Simulation summary

Task: estimate the HISS + one-dimensional multiphonon theory with HSE06 coupling result for cadmium replacing tin (Cd_Sn) in rutile SnO₂ (overall spin moment 1 μB when the defect charge is -1, 0 μB when it is -2) (remark: the carrier changes its orbital on the way; such values missed their lab check badly, and real capture can be far faster).
Answer: electron trapping cross-section at 300 K, direct multiphonon mechanism, trap charge -1 before capture 3.6e-18 cm²

Task: estimate the HSE06 hybrid DFT result for tin replacing zirconium (Sn_Zr) in m-ZrO₂ (overall spin moment 0 μB when the defect charge is 0, 1 μB when it is -1) (remark: one charge is never the lowest (negative U); such values missed their lab check).
Answer: relaxation energy in charge state 0, from the equilibrium geometry of charge state -1 1.29 eV, SHR in charge state 0, from the geometry of charge state -1 23, accepting-mode phonon energy ħΩ for charge state 0, along the 0/-1 configuration coordinate 52 meV and accepting-mode phonon energy ħΩ for charge state -1, along the 0/-1 configuration coordinate 41 meV

Q: What does DFT (PBEsol) give for a single Ru adatom at a square-microfaceted A step of Ru(0001) whose edge has Co in every third site (remark: functionals disagree on its spin; the added element's arrangement is assumed)?
A: The E_step − E_terrace (adatom at the lower step edge) is -1.134 eV.

Q: What does HISS give for W on Hf's site near the interface of amorphous HfO2 on monolayer WSe2 (5.9 Å into the amorphous HfO2 from interface 1, at a site bonded to 7 O) (remark: one site in one model; one charge is only metastable; not converged with the cell's size; the same calculation in HSE06 missed its lab check)?
A: The defect level (0/-1) above the valence band edge of monolayer WSe₂ is 2.26 eV.

Q: What does transition-state theory on HSE06-D3(BJ)//r2SCAN+rVV10 with a ωB97M-V cluster correction give for the reaction (O)2Si(OEt)2* + H2O → (O)2Si(OH)(OEt)* + EtOH (co-reactant's ligand exchange; following O-H* + Si(OEt)4 → O-Si(OEt)3* + EtOH and then O-H* + O-Si(OEt)3* → (O)2Si(OEt)2* + EtOH; the grafted Si is bonded to two O of the surface) on OH-terminated amorphous SiO₂ (4.1 OH nm⁻²) (1.45 nm² supercell) (remark: r2SCAN+rVV10 missed its lab check on barriers; one patch of a glass that a learned potential made)?
A: The lg(r/s⁻¹) per vacant site for reaction from the gas phase at 100 °C and 1 Torr is -10.9, the lg(r/s⁻¹) per vacant site for reaction from the gas phase at 200 °C and 1 Torr is -8.5, the lg(r/s⁻¹) per vacant site for reaction from the gas phase at 300 °C and 1 Torr is -7.0, the lg(r/s⁻¹) per vacant site for reaction from the gas phase at 400 °C and 1 Torr is -5.8, the base-10 logarithm of the forward reaction rate constant (s⁻¹) from the adsorbed complex at 100 °C is -6.5 and the base-10 logarithm of the forward reaction rate constant (s⁻¹) from the adsorbed complex at 200 °C is -3.0.

Q: What does r2SCAN ΔSCF on r2SCAN+rVV10 geometries give for a surface O atom (bonded to O and 2 In; 0.2 Å below the adsorbate-free surface's top heavy atom) beside reacted F2 (split into 2 × F (on In)) on clean In₂O₃(111) (bixbyite, space group Ia-3) (at a coverage of 0.56/nm²) (remark: its lab check passed, but had no case like this; other products may be lower; less sure, as electrons probably drifted into a level that the hole pulls down)?
A: The binding energy Eb of the oxygen 1s level with respect to the vacuum level of the surface without adsorbates (calibrated to one measured line) is 537.04 eV, the O 1s relative binding energy (substrate line set to zero) is 2.10 eV and the final-state term of ΔEB(O 1s) relative to the substrate peak is 0.42 eV.

Q: What does binary-encounter-Bethe (BEB) theory on G0W0 levels//ωB97X-D3(BJ) give for gaseous GeClI3 (name: chlorotriiodogermane) (remark: not checked against measurements)?
A: The electron energy at which the ionization cross section peaks is 56 eV.

Task: estimate the G0W0@ωB97X-D3(BJ)//ωB97X-D3(BJ) result for gaseous InCl2(OEt) (name: dichloro(ethoxo)indium) (remark: not checked against measurements).
Answer: vertical ionization energy from occupied level 14 (counted from the HOMO, degenerate levels as one) 24.4 eV, vertical ionization energy from occupied level 15 (counted from the HOMO, degenerate levels as one) 26.0 eV, vertical ionization energy from occupied level 16 (counted from the HOMO, degenerate levels as one) 26.3 eV, vertical ionization energy from occupied level 17 (counted from the HOMO, degenerate levels as one) 26.4 eV and vertical ionization energy from occupied level 18 (counted from the HOMO, degenerate levels as one) 30.6 eV

Task: estimate the r2SCAN meta-GGA result for Ta_Si at the (114)[1-10] symmetric tilt grain boundary in C11b WSi₂ (Si substitutional site, 0.2 Å off the boundary plane, 1 solute/0.82 nm²) (remark: not checked against measurements).
Answer: solute segregation energy, referenced to a substitutional site in bulk WSi₂ (negative values favour segregation) -2.12 eV

Task: estimate the harmonic transition-state theory on optB88-vdW//rev-vdW-DF2 result for SiHCl₃(ads) → SiHCl₂(ads) + Cl(ads) on TaSi₂(10-12) (Si termination, Si precoverage 11.8 nm⁻²) (surface cell area 1.53 nm²) (remark: the same calculation in rev-vdW-DF2 missed its lab check on clean surfaces' barriers).
Answer: log10 kf(200 °C) in s⁻¹ 5.9, log10 kf(300 °C) in s⁻¹ 7.0, log10 kf(400 °C) in s⁻¹ 7.8, log10 of the reverse reaction rate per site in s⁻¹ at unit coverages and 300 °C -1.8 and log₁₀ of the surface reaction probability per collision from the gas phase at 300 °C -3.9

Q: What does RPBE give for substitutional Ti on a Si site at the C54 TiSi₂(001)/N-terminated TiN(111) coincidence interface (one antisite per 1.38 nm² of interface, 7:19 surface-cell match, rotation angle 4.2°, TiN under -3.1% and -3.6% in-plane strain, a shortest, c longest) (remark: the same calculation in r2SCAN missed its lab check; an idealized interface, with no sites tried inside the TiN; the fracture surfaces are metastable; the host has moments that may be an artifact; the conductor would break within itself first)?
A: The ΔW_sep per antisite (Rice–Wang), antisite on the TiSi₂ fracture surface, negative if embrittling is 1.65 eV.

Q: What does BEEF-vdW on rev-vdW-DF2 geometries give for an ordered monolayer of the carboxylic acid C9H18O2 (R-COOH → RCOO* + H*, R = octyl, H* on a surface anion) on bare MgO(100) (remark: this kind of calculation missed its lab check)?
A: The energetically most favorable coverage on a per-molecule basis (out of 3.25, 3.79 and 4.55) is 4.55 molecules/nm².